- HfCp2Me2 adsorbed on Mo(110), with half a layer of O in threefold hollows (2×1), coverage 0.89 per nm², intact: vdW-DF2 (remark: not checked against measurements; at best metastable, as a reacted form is lower in r2SCAN+rVV10) ΔE_ads (negative means binding) -0.77 eV
- CO(ads) on bare monoclinic-phase HfO₂(001), adsorbed as the whole molecule, 0.95 per square nanometre: ωB97M-V//r2SCAN+rVV10 (remark: the surface is metastable, as it has a lower form; a bond of the surface opens) ΔE_ads (negative means binding) -1.12 eV
- MoSi₂ (#139), C11b phase, under uniaxial tensile stress along [111]: r2SCAN meta-GGA (remark: past the first instability in r2SCAN) energy relative to the unstrained structure at 12.5% tensile strain 233.9 meV/atom, energy relative to the unstrained structure at 15% tensile strain 312.0 meV/atom, energy relative to the unstrained structure at 16.3% tensile strain 353.0 meV/atom, energy relative to the unstrained structure at 16.9% tensile strain 373.2 meV/atom, energy relative to the unstrained structure at 17.5% tensile strain 392.0 meV/atom, energy relative to the unstrained structure at 18.1% tensile strain 411.6 meV/atom
- gaseous C5Me5, name: pentamethylcyclopentadienyl radical: binary-encounter-Bethe (BEB) theory on Hartree-Fock orbitals with an ωB97M-V threshold (remark: not checked against measurements) rate coefficient for ionization by electron impact (Maxwell–Boltzmann distribution, k_BT_e = 2 eV) 1e-15 m³/s, rate coefficient for ionization by electron impact (Maxwell–Boltzmann distribution, k_BT_e = 3 eV) 5.9e-15 m³/s, rate coefficient for ionization by electron impact (Maxwell–Boltzmann distribution, k_BT_e = 5 eV) 3.3e-14 m³/s, rate coefficient for ionization by electron impact (Maxwell–Boltzmann distribution, k_BT_e = 10 eV) 1.6e-13 m³/s
- H scission step SiHOC(CH₃)(CHC(CH₃)(O))* → SiOC(CH₃)(CHC(CH₃)(O))* + H* on the (0001) facet of Co: harmonic transition-state theory on optB88-vdW//rev-vdW-DF2 (remark: the same calculation in rev-vdW-DF2 missed its lab check on barriers) log10 of the forward rate coefficient in s⁻¹ at 200 °C 7.1, log10 of the forward rate coefficient in s⁻¹ at 300 °C 8.2, log10 of the forward rate coefficient in s⁻¹ at 400 °C 8.9, log₁₀(k_−1/s⁻¹), reverse step, per site with θ = 1 for each reacting adsorbate, T = 300 °C 7.8
- isolated neutral Cr–Os atom pair, zero of energy at infinitely separated atoms, lowest electronic state obtained: scalar-relativistic MP2 (remark: not checked against measurements) energy relative to the separated atoms at R = 0.4 Å 4556.9 eV, energy relative to the separated atoms at R = 0.45 Å 3179.1 eV, energy relative to the separated atoms at R = 0.5 Å 2279.9 eV, energy relative to the separated atoms at R = 0.6 Å 1238.6 eV, energy relative to the separated atoms at R = 0.7 Å 682.5 eV, energy relative to the separated atoms at R = 0.8 Å 380.2 eV
- gas-phase dissociative electron attachment e⁻ + SiEt3 → SiEt2⁻ + C2H5: ωB97M-V//ωB97X-D3(BJ) (remark: not checked against measurements) Eth (thermochemical, 0 K) 1.96 eV
- amorphous mixed oxide of indium, gallium and zinc in the atomic proportions 5:1:3, In atom (with a share of the trapped electrons; neighbours O at 2.22, 2.27, 2.29, 2.31 and 2.31 Å; nearest metal Zn at 2.68 Å; 4.77 Å from the defect) at interstitial H (charge -1; as a hydroxyl; nearest metals Zn at 2.4 Å, Zn at 2.4 Å, In at 2.7 Å, In at 2.7 Å and Ga at 2.7 Å): r2SCAN ΔSCF (remark: not checked against measurements; a learned potential made the glass; it may ionize in a larger cell; metals trap two of the electrons, and in HSE06 such forms are almost never as stable as charge +1; without the cell's charged background, about 0.2 eV higher per unit of positive charge) In 3d core-level binding energy shift relative to the In average in the defect-free film -0.43 eV
- CuAl₂ (#140), Ti_Al-C_i pair, θ phase structure, 96-site supercell, 2.01 Å apart, sharing 2 host neighbours, C beside 2 Al and 2 Cu: r2SCAN meta-GGA shortest carbon-aluminum distance 1.97 Å
- cleavage of the Si–N bond in the silicon nitride model cluster SiF₃-N(SiH₃)₂ by aqueous HF₂⁻ in the presence of NH₄⁺, 3 extra explicit H2O, [preassociated etchant] = 1 M, associative mechanism: r2SCAN-D4/SMD//B3LYP-D4 (remark: this method missed its lab check; rough, as its top isn't a saddle; ωB97M-V's Si-N barriers are far below those from measured etch rates) Gibbs energy of activation at 25 °C taken as the largest increase from the reactants or any preceding minimum 28.8 kJ mol⁻¹, log10(k_Eyring/s⁻¹) per bond at 25 °C with 1 mol/L pre-associated etchant 7.8
- nitrogen incorporated in place of oxygen in an amorphous In-Zn-O network (In-to-Zn ratio of 1 to 3), O site originally coordinated by three Zn at 1.95, 1.99 and 2.04 Å and one In at 2.08 Å: HSE06 hybrid DFT (remark: a learned potential made the glass; not checked against measurements, and a related check on crystals missed; one site in one model; may include the glass's own relaxation) E(+1/−1) - E_VBM 1.56 eV
- La-doped wurtzite Al₀.₇₅Sc₀.₂₅N with La on 8.33% of cation sites, film orientation (0001), 0% biaxial strain, single quasi-random Al₃₂Sc₁₂La₄N₄₈ supercell, mono-domain: r2SCAN meta-GGA (remark: not checked against measurements) elastic constant C11 270 GPa, elastic constant C12 138 GPa, elastic constant C13 116 GPa, elastic constant C33 233 GPa, elastic constant C44 83 GPa
- B in place of one Ru atom in the top plane of the stepped Ru(10-15) surface: rev-vdW-DF2 B height above the topmost atoms of the clean surface -0.54 Å, off-site displacement of B 0.54 Å, d_min(B–Ru) 2.08 Å, AIM atomic charge q_B -0.17 e, max. host atom displacement 0.08 Å
- single Co adatom on Si(100)-(2×1):H (1 H per Si dimer atom): transition-state theory on rev-vdW-DF2 with r2SCAN+rVV10's prefactor (remark: the same calculation in r2SCAN+rVV10 missed its lab check on barriers; it lies within the top layers, so is no ordinary adatom) k_hop per path along the easiest direction (T = 25 °C) 2e-10 s⁻¹, k_hop per path along the easiest direction (T = 100 °C) 8e-06 s⁻¹, k_hop per path along the easiest direction (T = 250 °C) 1.4 s⁻¹, k_hop per path along the easiest direction (T = 400 °C) 1100 s⁻¹
- amorphous-phase InGaZnO₄, O atom (bonded to 1 In, 1 Ga and 2 Zn; 3.81 Å from the defect) at interstitial H (charge -1; as a hydroxyl; nearest metals Zn at 2.5 Å, Ga at 2.6 Å, Ga at 2.6 Å, Zn at 2.7 Å and In at 3.0 Å): LAK on r2SCAN geometries (remark: such values missed their lab check; a learned potential made the glass; it may ionize in a larger cell; metals trap two of the electrons, and in HSE06 such forms are almost never as stable as charge +1; includes a lasting rearrangement of the glass) ¹⁷O quadrupole coupling C_Q (eQV_zz/h) 2.37 MHz
- hexagonal BN, H-H pair (Hᵢ–Hᵢ), at the measured lattice, charge +1, spin 1/2, about Cs symmetry, nucleus: N with 3 B at 1.46 Å, 1.86 Å from the atom with the most spin: HSE06 hybrid DFT (remark: this charge is never the stable one) p-projected spin magnetization within the atom's PAW sphere 0.104 electrons
- gaseous GeF2I2, name: difluorodiiodogermane: ωB97M-V without VV10//ωB97X-D3(BJ) (remark: not checked against measurements) static electronic polarizability (αxx + αyy + αzz)/3 14.5 Å3
- bare α-Al2O3(0001), surface Al atom (bonded to 3 O, and to O of the adsorbate; 0.3 Å above the adsorbate-free surface's top heavy atom) beside intact adsorbed acetic acid, coverage 0.73 per nm²: r2SCAN ΔSCF on r2SCAN+rVV10 geometries (remark: at best metastable, as a reacted form is lower) Al 2p3/2 BE shift from the substrate signal -0.16 eV, Al 2p3/2 initial-state shift vs. the substrate line -0.61 eV, final-state component of the Al 2p3/2 CLS (referenced to the substrate line) 0.45 eV
- reaction H₂O + Si(OH)₃(OSiF₃) → SiF₃(OH) + Si(OH)₄ in aqueous solution, 1 molar in pure water, molecules treated as undissociated, explicit solvent omitted: PBE0-D3(BJ)/SMD//B3LYP-D4 (remark: checked against only a few measurements) ΔrG(25 °C) -0.2 kJ mol⁻¹
- a-SiO₂ with OH coverage of 4.1 nm⁻², N atom (in C9H24HfN3; bonded to 2 C and Hf; accepting an H bond from O) of the adsorbed product of the step O-H* + Hf(NEtMe)4 → O-Hf(NEtMe)3* + HNEtMe, adsorbed at a surface density of 0.69 × 10¹⁴ per cm²: r2SCAN on r2SCAN+rVV10 geometries (remark: one small patch, and a learned potential made the glass; the surface is metastable, as it has a lower form; the product may have lower forms) N Bader charge (ground state) -1.30 e, Bader charge of N with the core hole (hole charge included) -1.21 e, core-hole-induced increase in the adsorbate's Bader electron count (overestimates CT) 0.14
- lone ruthenium atom on a free-standing one-layer 1T-PtS₂ membrane with one missing S atom in the top face: rev-vdW-DF2 on r2SCAN+rVV10 geometries (remark: not checked against measurements; from below, a trap on the path costs more to leave; assumes that the spin changes freely) out-of-plane diffusion barrier across the sheet from the top side, from the landing site 1.61 eV, penetration barrier from below, relative to the landing site 1.18 eV
- the reaction NCCN* → CCN* + N* on Ir(111): harmonic transition-state theory on r2SCAN+rVV10//rev-vdW-DF2 (remark: the same calculation in rev-vdW-DF2 missed its lab check on barriers) log10 of the forward rate coefficient in s⁻¹ at 200 °C 4.2, log10 of the forward rate coefficient in s⁻¹ at 300 °C 5.7, log10 of the forward rate coefficient in s⁻¹ at 400 °C 6.8, log₁₀(k_−1/s⁻¹), reverse step, per site with θ = 1 for each reacting adsorbate, T = 300 °C -4.9
- gas-phase dissociative electron attachment e⁻ + styrene → C8H7 (SMILES [CH]=Cc1ccccc1) + H⁻: ωB97M-V//ωB97X-D3(BJ) (remark: not checked against measurements) Eth (thermochemical, 0 K) 3.97 eV
- 4H-SiC (P63mc), B on Si's site, 4H polytype, charge 0, spin 1/2, on the hexagonal site of Si, about Cs symmetry: DD-PBE0 on HSE06 geometries total spin-up minus spin-down population of the B atoms 0.03 electrons, total spin-up minus spin-down population of the C atoms 0.91 electrons, total spin-up minus spin-down population of the Si atoms 0.07 electrons